The reaction O-H* + MoCl5 → O-MoCl4* + HCl at a full inhibitor layer of benzenethiol (bound by PhSH + OH* → C6H5S* + H2O; 2.7 per nm²), less one molecule per cell, on amorphous Al2O3 with 7.2 OH/nm² (1.11 nm² supercell) was studied in r2SCAN+rVV10 (remark: one patch of a glass that a learned potential made; the slab has a lower form), where its Bader charge on the reacting O atom in the transition state equals -1.33 e, its Bader charge on the reacting H atom in the transition state equals 0.48 e, its Bader charge on the reacting Mo atom in the transition state equals 2.12 e and its Bader charge on the reacting Cl atom in the transition state equals -0.52 e.
The reaction Ru(tmm)(CO)3 → Ru(tmm)(CO)2* + CO (Ru(tmm)(CO)3 = tricarbonyl(trimethylenemethane)ruthenium) at a full inhibitor layer of (dimethylamino)trimethylsilane (bound by SiMe3(NMe2) + H* → SiC3H9* + C2H7N; 2.0 per nm²), less one molecule per cell, on β-Si3N4(0001) with 6.0 OH and 6.0 NH per nm² (1.50 nm² cell) was studied in r2SCAN+rVV10 (remark: an unconfirmed saddle; the slab has a lower form), where its Bader charge on the reacting O atom in the transition state equals -1.47 e, its Bader charge on the reacting Ru atom in the transition state equals 0.88 e and its Bader charge on the reacting C atom in the transition state equals 1.09 e.
The reaction Hacac → acac* + H* (by O-H scission; Hacac = acetylacetone (enol)) on pristine Cu(111) (0.88 nm² supercell) was studied in r2SCAN+rVV10, where its Bader charge on the reacting O atom in the transition state equals -1.14 e and its Bader charge on the reacting H atom in the transition state equals 0.11 e.
The reaction Hf(NEtMe)4 → Hf(NEtMe)3* + NEtMe* (dissociative adsorption) on uncovered monoclinic HfO2(-111) (1.31 nm² surface cell) was studied in r2SCAN+rVV10 (remark: crowded by its periodic images; the saddle covers only a later part of the step), where its Bader charge on the reacting O atom in the transition state equals -1.32 e and its Bader charge on the reacting N atom in the transition state equals -1.25 e.